ordered Mg0.4Hg0.6S (I-4m2) / MS1 / theoretical min. direct gap 1.011 eV